| compound | space group | theory | remark | result |
|---|---|---|---|---|
| CdAg2GeTe4 | I-42m | PET-OMAD-S+D3(BJ) (machine-learned potential) | - | stiffness matrix element C44 22.31 GPa; ν (Hill average) 0.362; aggregate compressional wave velocity VP 3.354 km s⁻¹; shear sound speed (polycrystalline) 1.562 km s⁻¹; θD from elastic constants 168.1 K |
| MoHfWO6 | P312 | PET-OMat-S (machine-learned potential) | - | stiffness matrix element C44 123.4 GPa; ν (Hill average) 0.315; aggregate compressional wave velocity VP 6.190 km s⁻¹; shear sound speed (polycrystalline) 3.215 km s⁻¹; θD from elastic constants 466.2 K |
| Ag2SrSe2 | I4/mmm | PET-OMat-S (machine-learned potential) | - | stiffness matrix element C44 7.62 GPa; ν (Hill average) 0.357; aggregate compressional wave velocity VP 3.338 km s⁻¹; shear sound speed (polycrystalline) 1.574 km s⁻¹; θD from elastic constants 182.7 K |
| Bi2CaBaLi2 | P-3m1 | GGA-PBEsol | - | stiffness matrix element C44 27.77 GPa; ν (Hill average) 0.182; aggregate compressional wave velocity VP 3.393 km s⁻¹; shear sound speed (polycrystalline) 2.115 km s⁻¹; θD from elastic constants 227.5 K |
| W2TaTi | F-43m | r²SCAN | - | stiffness matrix element C44 76.52 GPa; ν (Hill average) 0.348; aggregate compressional wave velocity VP 4.721 km s⁻¹; shear sound speed (polycrystalline) 2.277 km s⁻¹; θD from elastic constants 299.8 K |
| In2Ag | Fm-3m | r²SCAN | - | stiffness matrix element C44 20.86 GPa; ν (Hill average) 0.360; aggregate compressional wave velocity VP 3.171 km s⁻¹; shear sound speed (polycrystalline) 1.484 km s⁻¹; θD from elastic constants 172.0 K |
| AuMoZr2 | Fm-3m | GGA-PBEsol | - | stiffness matrix element C44 67.96 GPa; Drude plasma energy ħω_p averaged over directions 4.935 eV; orientationally averaged ρλ figure of merit 9.627 10⁻¹⁶ Ω m²; ν (Hill average) 0.354; aggregate compressional wave velocity VP 4.677 km s⁻¹; shear sound speed (polycrystalline) 2.224 km s⁻¹ |
| Ta2W3Ru2 | R-3m | PET-MAD-S 1.6 (machine-learned potential) | - | stiffness matrix element C44 101.1 GPa; ν (Hill average) 0.295; aggregate compressional wave velocity VP 4.701 km s⁻¹; shear sound speed (polycrystalline) 2.537 km s⁻¹; θD from elastic constants 335.8 K |
| Y2CoZnC | P4/mmm | PET-OMat-S (machine-learned potential) | - | stiffness matrix element C44 45.51 GPa; ν (Hill average) 0.270; aggregate compressional wave velocity VP 5.505 km s⁻¹; shear sound speed (polycrystalline) 3.093 km s⁻¹; θD from elastic constants 390.6 K |
| SnSi5 | P3m1 | GGA-PBEsol | - | stiffness matrix element C44 43.73 GPa; ν (Hill average) 0.264; empirically estimated Vickers hardness 6.691 GPa; aggregate compressional wave velocity VP 6.530 km s⁻¹; shear sound speed (polycrystalline) 3.699 km s⁻¹; θD from elastic constants 436.1 K |
| NbVW | I4mm | SevenNet-l3i5 (machine-learned potential) | - | stiffness matrix element C44 31.21 GPa; ν (Hill average) 0.422; aggregate compressional wave velocity VP 4.747 km s⁻¹; shear sound speed (polycrystalline) 1.740 km s⁻¹; θD from elastic constants 234.4 K |
| ZrGeO4 | I41/a | GGA-PBEsol | - | stiffness matrix element C44 75.14 GPa; ν (Hill average) 0.319; aggregate compressional wave velocity VP 7.562 km s⁻¹; shear sound speed (polycrystalline) 3.898 km s⁻¹; θD from elastic constants 595.2 K |
| AlRh2Cd | Fm-3m | HSE | - | stiffness matrix element C44 78.77 GPa; ν (Hill average) 0.323; aggregate compressional wave velocity VP 5.378 km s⁻¹; shear sound speed (polycrystalline) 2.749 km s⁻¹; θD from elastic constants 374.3 K |
| BaRh2As | R-3m | MACE-MPA-0 (machine-learned potential) | - | stiffness matrix element C44 21.09 GPa; ν (Hill average) 0.324; aggregate compressional wave velocity VP 3.969 km s⁻¹; shear sound speed (polycrystalline) 2.026 km s⁻¹; θD from elastic constants 237.1 K |
| KInSi | P-6m2 | GGA-PBEsol | - | stiffness matrix element C44 9.22 GPa; ν (Hill average) 0.231; aggregate compressional wave velocity VP 4.069 km s⁻¹; shear sound speed (polycrystalline) 2.405 km s⁻¹; θD from elastic constants 253.2 K |
| BiKSSe | R3m | PET-MAD-S 1.6 (machine-learned potential) | - | stiffness matrix element C44 24.90 GPa; ν (Hill average) 0.252; aggregate compressional wave velocity VP 3.565 km s⁻¹; shear sound speed (polycrystalline) 2.053 km s⁻¹; θD from elastic constants 220.9 K |
| Au2Mg2Ba | I4/mmm | PET-MAD-S 1.6 (machine-learned potential) | - | stiffness matrix element C44 23.57 GPa; ν (Hill average) 0.335; aggregate compressional wave velocity VP 3.088 km s⁻¹; shear sound speed (polycrystalline) 1.537 km s⁻¹; θD from elastic constants 175.1 K |
| CoSnSb | F-43m | GGA-PBEsol | - | stiffness matrix element C44 17.25 GPa; ν (Hill average) 0.379; aggregate compressional wave velocity VP 4.133 km s⁻¹; shear sound speed (polycrystalline) 1.824 km s⁻¹; θD from elastic constants 227.9 K |
| Sc3Mn2Pd | P4/mmm | SevenNet-0 (machine-learned potential) | doubtful: it relaxed to a cell whose proportions differ from the given one's by over 8% | stiffness matrix element C44 22.03 GPa; ν (Hill average) 0.379; aggregate compressional wave velocity VP 4.442 km s⁻¹; shear sound speed (polycrystalline) 1.961 km s⁻¹; θD from elastic constants 255.8 K |
| Zr5C2N3 | P-6m2 | PET-OMat-S (machine-learned potential) | - | stiffness matrix element C44 17.73 GPa; ν (Hill average) 0.360 |
| InAl3AsSb3 | R3m | PET-OMat-S (machine-learned potential) | - | stiffness matrix element C44 23.84 GPa; ν (Hill average) 0.269; empirically estimated Vickers hardness 4.042 GPa; aggregate compressional wave velocity VP 4.376 km s⁻¹; shear sound speed (polycrystalline) 2.462 km s⁻¹; θD from elastic constants 262.8 K |
| Ba4AsTe2I | I4/mmm | PET-OMAD-S (machine-learned potential) | - | stiffness matrix element C44 9.00 GPa; ν (Hill average) 0.274; aggregate compressional wave velocity VP 3.067 km s⁻¹; shear sound speed (polycrystalline) 1.710 km s⁻¹; θD from elastic constants 164.4 K |
| PbNaSb | P4/nmm | PET-OMat-S (machine-learned potential) | - | stiffness matrix element C44 1.47 GPa; ν (Hill average) 0.440 |
| Hg4ZnS5 | R3m | PET-MAD-S 1.6 (machine-learned potential) | - | stiffness matrix element C44 14.59 GPa; ν (Hill average) 0.376; aggregate compressional wave velocity VP 3.359 km s⁻¹; shear sound speed (polycrystalline) 1.498 km s⁻¹; θD from elastic constants 172.8 K |
| Mg2CaNSb | P4/mmm | GGA-PBEsol | - | stiffness matrix element C44 56.73 GPa; ν (Hill average) 0.184; aggregate compressional wave velocity VP 6.103 km s⁻¹; shear sound speed (polycrystalline) 3.797 km s⁻¹; θD from elastic constants 472.9 K |
| Zr3Ag2AuAl3 | P-62m | PET-MAD-S 1.6 (machine-learned potential) | - | stiffness matrix element C44 75.20 GPa; ν (Hill average) 0.332; aggregate compressional wave velocity VP 4.703 km s⁻¹; shear sound speed (polycrystalline) 2.358 km s⁻¹; θD from elastic constants 297.4 K |
| Mg2Sc2Cu3 | R-3m | PET-MAD-S 1.6 (machine-learned potential) | - | stiffness matrix element C44 30.41 GPa; ν (Hill average) 0.292; aggregate compressional wave velocity VP 4.796 km s⁻¹; shear sound speed (polycrystalline) 2.600 km s⁻¹; θD from elastic constants 330.0 K |
| ZnMg6O7 | R-3m | PET-OMat-S (machine-learned potential) | - | stiffness matrix element C44 87.25 GPa; ν (Hill average) 0.229; aggregate compressional wave velocity VP 8.577 km s⁻¹; shear sound speed (polycrystalline) 5.084 km s⁻¹; θD from elastic constants 785.4 K |
| Al5Ti4Ta | P4/mmm | SevenNet-0 (machine-learned potential) | - | stiffness matrix element C44 45.35 GPa; ν (Hill average) 0.400; aggregate compressional wave velocity VP 5.650 km s⁻¹; shear sound speed (polycrystalline) 2.307 km s⁻¹; θD from elastic constants 306.3 K |
| HfCu2Al | P63/mmc | SevenNet-0 (machine-learned potential) | - | stiffness matrix element C44 37.29 GPa; ν (Hill average) 0.391; aggregate compressional wave velocity VP 4.690 km s⁻¹; shear sound speed (polycrystalline) 1.986 km s⁻¹; θD from elastic constants 268.4 K |
| Ni2YCa | P4/mmm | PET-OMat-S (machine-learned potential) | - | stiffness matrix element C44 21.73 GPa; ν (Hill average) 0.302; aggregate compressional wave velocity VP 4.287 km s⁻¹; shear sound speed (polycrystalline) 2.285 km s⁻¹; θD from elastic constants 280.5 K |
| SnCdAg2Te4 | I-42m | GGA-PBEsol | - | stiffness matrix element C44 19.19 GPa; ν (Hill average) 0.364; aggregate compressional wave velocity VP 3.212 km s⁻¹; shear sound speed (polycrystalline) 1.487 km s⁻¹; θD from elastic constants 155.8 K |